DFT results

r²SCAN+rVV10 run on TlMgRb2Sb2 [Ibam, no. 72] finished: electrons per atom (filled shells, Rb 4p) = 6.0, band centre from the Fermi level (filled shells, Rb 4p) = -12.50 eV, electrons per atom (filled shells, Tl 6s) = 1.6, band centre from the Fermi level (filled shells, Tl 6s) = -5.93 eV, electrons per atom (filled shells, Tl 6p) = 1.7, electrons per atom (filled shells, Sb 5s) = 1.7
r²SCAN run on SnGa8Ag6 [R-3, no. 148] finished: unscreened plasma energy of free electrons = 5.67 eV, least unscreened plasma energy over polarisations = 4.12 eV, lowest plasmon = 11.73 eV, plasmonic quality −ε1/ε2 at 633 nm = 1.3, sunlight absorbed by an opaque piece = 19 %, daylight through a 10 nm film = 16 %
r²SCAN run on Hf3Cu4Ge4 [Immm] finished: unscreened plasma energy of free electrons = 3.66 eV, least unscreened plasma energy over polarisations = 3.26 eV, lowest plasmon = 17.47 eV, sunlight absorbed by an opaque piece = 48 %, daylight through a 10 nm film = 22 %, width of hyperbolic range = 0.00 eV
r²SCAN+rVV10 run on TaHTeSe [R3m, no. 160] finished: band centre from the valence band top (filled shells, Te 5p) = -2.49 eV, electrons per atom (filled shells, Se 4p) = 4.4, band centre from the valence band top (filled shells, Se 4p) = -2.75 eV